Simulation summary

Task: estimate the r²SCAN+rVV10 result for hydroxylated monoclinic HfO2(-111), with 2.3 terminal OH and 2.3 bridging OH per nm², after adsorbing 0.8 HCl per nm² (1.31 nm² cell) (remark: from a provisional projection).
Answer: ICOHP_avg,before of retained Hf–O back bonds for surface Hf that ends up bonded to 1 added Cl -4.87 eV and ICOHP_avg,after of retained Hf–O back bonds for surface Hf coordinated by 1 added Cl -4.21 eV

Q: What does r²SCAN+rVV10 give for the clean (110) surface of rutile-phase TiO2 following HF adsorption to a coverage of 7.8 molecules/nm² (1.15 nm² cell) (remark: a rebuilt layer, which a real surface needn't reach; from a provisional projection; sensitive to the slab's thickness)?
A: The ICOHP_avg,before of retained Ti–O back bonds for surface Ti that ends up bonded to 1 added F is -4.34 eV and the ICOHP_avg,after of retained Ti–O back bonds for surface Ti coordinated by 1 added F is -4.27 eV.

Task: estimate the r²SCAN+rVV10 result for m-ZrO2(-111) with 4.5 bridging OH nm⁻², after Br substitution of 1.5 OH nm⁻² (1.33 nm² cell) (remark: from a provisional projection).
Answer: ICOHP_avg,before of retained Zr–O back bonds for surface Zr that ends up bonded to 1 added Br -3.87 eV and ICOHP_avg,after of retained Zr–O back bonds for surface Zr coordinated by 1 added Br -4.01 eV

Q: What does r²SCAN+rVV10 give for hydroxylated α-Al2O3(0001), with 15.3 bridging OH per nm², after replacing 10.2 OH per nm² by Br (1.37 nm² cell) (remark: a rebuilt layer, which a real surface needn't reach; from a provisional projection)?
A: The ICOHP_avg,before of retained Al–O back bonds for surface Al that ends up bonded to 1 added Br is -4.74 eV and the ICOHP_avg,after of retained Al–O back bonds for surface Al coordinated by 1 added Br is -5.00 eV.